Computed values

an O vacancy near the interface of Al2O3 on Al0.25Ga0.75N(0001), 2.7 Å into the amorphous Al2O3 from interface 1, the Ga face, (0001), of Al0.25Ga0.75N against Al2O3, at a site bonded to 4 Al by TASK (remark: one site in one model; one charge is only metastable; not converged with the cell's size; a lower structure may be missing; the same calculation in HSE06 missed its lab check) => transition level above valence band of Al0.25Ga0.75N (+2/+1) 3.97 eV
N3≡Si• dangling bond near the Si₃N₄/Al₀.₂₅Ga₀.₇₅N polar-face interfaces, 1.0 Å into the amorphous Si3N4 from interface 2, the N face, (000-1), of Al0.25Ga0.75N against Si3N4 by r2SCAN meta-GGA (remark: one site in one model; the same calculation in HSE06 missed its lab check) => transition level above valence band of Al0.25Ga0.75N (+1/0) 2.54 eV